Simulation summary

Q: What does r2SCAN ΔSCF on r2SCAN+rVV10 geometries give for a surface Sn atom (bonded to 5 O, and to S of the adsorbate; 1.9 Å below the adsorbate-free surface's top heavy atom) beside the adsorbed product of the step OH* + H2S → SH* + H2O on hydroxylated rutile SnO$_2$(110) with 4.7 terminal and 4.7 bridging OH per nm² (θ = 0.78 nm⁻²) (remark: its lab check passed, but had no case like this; the product may have lower forms)?
A: The ΔE$_B$(Sn 3d5/2) relative to the substrate line is 0.08 eV, the initial-state component of the Sn 3d5/2 binding energy shift with respect to the substrate line is 0.09 eV and the core-hole screening contribution to the Sn 3d5/2 BE shift relative to the substrate signal is -0.01 eV.

Task: estimate the r2SCAN ΔSCF on r2SCAN+rVV10 geometries result for a Sn atom (bonded to 4 N, and to N of the surface) of intact adsorbed Sn(NMe2)4 on clean (10-10) surface of GaN (θ = 1.01 nm⁻²) (remark: not checked against measurements).
Answer: Sn 3d5/2 BE shift referenced to Sn bonded to 4 N in the free tetrakis(dimethylamino)tin molecule 0.03 eV, initial-state part of the Sn 3d5/2 shift (relative to Sn bonded to 4 N in gaseous Sn(NMe2)4) 1.31 eV and final-state (screening) part of the Sn 3d5/2 shift (relative to Sn bonded to 4 N in gaseous Sn(NMe2)4) -1.28 eV

Q: What does PBEsol ΔSCF on r2SCAN+rVV10 geometries give for a Sn atom (bonded to 4 N) of intact adsorbed Sn(NMe2)4 on fluorinated monoclinic HfO2(-111), with 18.3 F per nm² (coverage 0.76 per nm²) (remark: not checked against measurements; the surface is metastable, as it has a lower form; a bond of the surface opens)?
A: The Sn 3d5/2 BE shift referenced to Sn bonded to 4 N in the free tetrakis(dimethylamino)tin molecule is 2.53 eV.

Task: estimate the HSE06 ΔSCF on r2SCAN+rVV10 geometries result for a Sn atom (bonded to 2 Cl, and to O of the surface) of intact adsorbed SnCl2 on α-cristobalite SiO$_2$ (101) with silanol number α$_{OH}$ = 4.9 nm⁻² (single silanols) (θ = 0.61 nm⁻²) (remark: not checked against measurements).
Answer: Sn 3d5/2 BE shift from Sn with 2 bonded Cl neighbors in SnCl$_2$ vapor -1.04 eV